Computed values

Ge, Sn(Ge)-Hᵢ associate, at the measured lattice, charge -1, C3v symmetry, atom: the defect's H, with 1 Ge as neighbours / r²SCAN (remark: the cell may be too small) / on-site force constant along the stiffest axis (all other atoms fixed): 7.46 eV/Å² / on-site force constant along the intermediate principal axis (all other atoms fixed): 1.96 eV/Å² / smallest eigenvalue of the on-site force-constant matrix with all other atoms held fixed: 1.95 eV/Å² / harmonic zero-point energy difference (H minus D): 52 meV
GaN, F(N)-P(N) associate, charge +2, Cs symmetry, atom: the defect's F, with 4 Ga as neighbours / r²SCAN / on-site force constant along the stiffest axis (all other atoms fixed): 4.90 eV/Å² / on-site force constant along the intermediate principal axis (all other atoms fixed): 3.59 eV/Å² / smallest eigenvalue of the on-site force-constant matrix with all other atoms held fixed: 2.96 eV/Å²
ZrSiO₄ (No. 141), v(Si)-Hᵢ associate, charge -3, C1 but nearly Cs symmetry, atom: the defect's H, with 1 O as neighbours / r²SCAN / on-site force constant along the stiffest axis (all other atoms fixed): 41.7 eV/Å² / on-site force constant along the intermediate principal axis (all other atoms fixed): 3.61 eV/Å² / smallest eigenvalue of the on-site force-constant matrix with all other atoms held fixed: 0.75 eV/Å² / harmonic zero-point energy difference (H minus D): 84 meV
wurtzite AlN (P63mc), B on Al's site next to Ge on Al's site, charge +1, Cs symmetry, atom: the defect's B, with 4 N as neighbours / r²SCAN / on-site force constant along the stiffest axis (all other atoms fixed): 18.0 eV/Å² / on-site force constant along the intermediate principal axis (all other atoms fixed): 16.7 eV/Å² / smallest eigenvalue of the on-site force-constant matrix with all other atoms held fixed: 11.9 eV/Å²
4H-SiC (P63mc), Si on C's site next to interstitial N, 4H polytype, charge +1, C1 symmetry, atom: the defect's N, with 3 Si as neighbours / r²SCAN / on-site force constant along the stiffest axis (all other atoms fixed): 54.5 eV/Å² / on-site force constant along the intermediate principal axis (all other atoms fixed): 29.5 eV/Å² / smallest eigenvalue of the on-site force-constant matrix with all other atoms held fixed: 6.18 eV/Å²
h-BN (P63/mmc), Al on B's site next to C on B's site, at the measured lattice, charge 0, C1 symmetry, atom: the defect's C, with 3 N as neighbours / r²SCAN / on-site force constant along the stiffest axis (all other atoms fixed): 59.9 eV/Å² / on-site force constant along the intermediate principal axis (all other atoms fixed): 52.2 eV/Å² / smallest eigenvalue of the on-site force-constant matrix with all other atoms held fixed: 4.36 eV/Å²
beta-Ga₂O₃ (No. 12), S(O)-Oᵢ associate, charge 0, at a 3-fold site of O, Cs symmetry, atom: the defect's O, with 1 S, 2 Ga and 3 O as neighbours / r²SCAN / on-site force constant along the stiffest axis (all other atoms fixed): 46.4 eV/Å² / on-site force constant along the intermediate principal axis (all other atoms fixed): 17.5 eV/Å² / smallest eigenvalue of the on-site force-constant matrix with all other atoms held fixed: 7.51 eV/Å²
GaAs, C(As)-Si(Ga) associate, charge 0, C3v symmetry, atom: the defect's C, with 1 Si and 3 Ga as neighbours / r²SCAN / on-site force constant along the stiffest axis (all other atoms fixed): 15.5 eV/Å² / on-site force constant along the intermediate principal axis (all other atoms fixed): 11.1 eV/Å² / smallest eigenvalue of the on-site force-constant matrix with all other atoms held fixed: 11.1 eV/Å²